With r2SCAN+rVV10//rev-vdW-DF2, we obtain for the dissociation of adsorbed CH3CH2I into adsorbed CH3CHI and H on CO-precovered Ru(0001) (9.8 CO per nm²) (surface cell area 1.02 nm²) (remark: the same calculation in rev-vdW-DF2 missed its lab check on clean surfaces' barriers; any barrier to entering the layer is left out; further bonds break past the saddle) an energy of the transition state relative to the gas-phase reactant of -0.39 eV. Calculations on the reaction MoCp2Cl2* → MoCp2Cl* + Cl* on Mo(110) precovered with 9.1 NH per nm² (surface cell area 1.75 nm²) with rev-vdW-DF2 (remark: this method missed its lab check on clean surfaces' barriers; the layer has a lower arrangement that the search missed; the layer rearranges into a higher form than its reference, and a lower one may exist; any barrier to entering the layer is left out) yield an energy of the transition state relative to the gas-phase reactant of -1.48 eV.